Task: estimate the r2SCAN result for tetragonal La2NiPt3Ge4 (P-4m2).
Answer: ε_1 at 633 nm -2.4 and imaginary dielectric function ε_2(633 nm) 12

Q: What does r2SCAN give for tetragonal Zr2Pd2GaSb (I-42d)?
A: The electron mass m* in the basal (ab) plane is 0.62 mₑ and the electron effective mass m_e* along the c direction is 0.84 mₑ.

Task: estimate the r2SCAN+rVV10 shifted to the HSE06 gap result for C10H40Mn2N10S6Sn2 (P-1).
Answer: refractive index at 589 nm for light polarized at 25° to b 1.78, n at 589 nm along the indicatrix axis 43° from the crystallographic c axis 1.83 and refractive index for 589 nm light polarised at an angle of 46° to the a-axis 1.87

Task: estimate the r2SCAN result for Ba2SbO5 (Pnma).
Answer: net spin magnetic moment including spin–orbit interaction 1.00 μB per formula unit